Calculated properties

According to r²SCAN, rhombohedral InAl₃As₂Sb₂ in R3m has a direction-averaged hole mass m_h (harmonic mean) of 0.199 mₑ.